Simulation summary

| compound | symmetry | case | functional | remark | result | lab value |
|---|---|---|---|---|---|---|
| Ge1 Mn1 Sc1 | P31m | neutral interstitial C atom (C_i), 27-atom cell | r2SCAN+rVV10 | - | N(E) within ~0.4 eV of E_F 0.583 states/eV per atom; DOS spin polarization near E_F -33.87 %; total spin moment per cell 31.65 μB; maximum spin magnetic moment on a single atom 3.778 μB | - |
| fergusonite LuNbO4 | C2/c | Ag substituting for Nb, 1 in 4 | HSE06 | - | ΔE_sub 14.24 eV | - |
| (10-10) indium nitride surface | - | 9.2 Å film | PBEsol | - | CBM depth below vacuum 4.85 eV | InN (P63mc): electron affinity = 5.8 eV (approximate) |
| Mo1 Nb1 S3 Se1 | Pm | - | r2SCAN+D3(BJ) | - | average interlayer spacing 6.094 Å | - |
| (11-20) Gd1 K1 S2 surface | R-3m | 8.1 Å film | HISS | - | CBM depth below vacuum 1.87 eV | - |
| Ag1 Bi1 Sn1 | I4mm | - | HISS | doubtful | avg. Fermi velocity v_F 10.73 10⁵ m/s | - |
| MgV2O6 | C2/m | H substituting for O (2-fold site), 1 in 36 | PBEsol | - | unit-cell parameter b 3.513 Å | - |
| Zr3InCN | P-3m1 | - | BEEF-vdW | - | N(E) within ~0.4 eV of E_F 0.384 states/eV per atom | - |
| (11-20) Mg5 Zn1 surface | P-6m2 | 7.8 Å film | HSE06 | - | computed bandgap energy 0.00 eV | - |
| Ga8 S8 Se3 Te1 | Pmm2 | - | PET-OMat-S (machine-learned potential) | - | G_Hill 18.84 GPa; E_VRH 45.42 GPa; Γ-point frequency of the computational cell's topmost phonon branch 363.6 1/cm; energy of mixing ΔE_mix (reference states: Ga2S2Te and Ga2S2Se, both in space group I41md) 0.941 meV/atom; Poisson's ratio (Hill) 0.205; polycrystalline longitudinal sound velocity 3.687 km s⁻¹ | - |
| Ga3Al3As5Sb | Pm | neutral As vacancy (site 5 of 5), 24-atom cell, from the pure elements | r2SCAN | - | defect formation energy 4.14 eV | - |
| rubidium calcium chloride | R3c | neutral Ca vacancy (V_Ca), 40-atom cell | r2SCAN | - | total spin moment per cell 2 μB; maximum spin magnetic moment on a single atom 0.236 μB | - |
| Hf3 Nb1 O1 | R-3m | - | PBEsol+DMFT | - | largest persistent d-electron local moment in the paramagnet 0.082 μB; max. instantaneous d moment 1.750 μB; m*/m_band 1.047 | - |
| (11-20) Al1 Ga3 P2 Sb2 surface | P3m1 | 6.1 Å film | PBEsol | - | surface energy γ 0.54 J/m2 | - |
| Y3Ag3SnSe8 | R-3m | neutral Y vacancy, 30-atom cell, from the pure elements | HSE06 | doubtful: it includes the strain energy of another functional's geometry | defect formation energy 7.88 eV | - |
| Nb1 S10 Sn3 Ti1 | P3m1 | neutral Sn vacancy (V_Sn) (site 1 of 3), 45-atom cell | r2SCAN+D3(BJ) | - | mean outward relaxation of the nearest neighbours around the defect -0.029 Å; largest atomic shift in the host crystal 0.093 Å | - |